{"formula": "Mg6PtAu12", "sg": "R-3", "xc": "r²SCAN", "⟨V_Bader⟩(Mg) [Å3]": 5.6, "⟨V_Bader⟩(Pt) [Å3]": 23.4, "⟨V_Bader⟩(Au) [Å3]": 23.4}
{"formula": "Cu3Sn", "sg": "R-3m, rhombohedral", "xc": "r²SCAN", "bare Drude plasma energy [eV]": 5.45, "minimum Drude plasma frequency over polarization directions [eV]": 5.33, "lowest bulk plasmon energy [eV]": 13.95, "plasmonic FOM (−Re ε/Im ε) at 633 nm": 0.71, "solar absorptance of an opaque sample [%]": 26, "VLT (10 nm film) [%]": 17}
{"formula": "SrCrO4", "sg": "I41/amd", "xc": "r2SCAN shifted to the HSE06 gap", "refractive index perpendicular to the c axis at 589 nm": 2.01, "refractive index for 589 nm light polarised parallel to the c-axis": 2.12, "measured": "SrCrO4 (P21/c): refractive index = 2.01"}
{"formula": "AgSbSe2", "sg": "C2/c, monoclinic", "xc": "r2SCAN+rVV10", "enthalpy of formation [eV/atom]": -0.23, "measured": "AgSbSe2 (Fm-3m): formation enthalpy = -91 kJ/mol (298 K, EMF)"}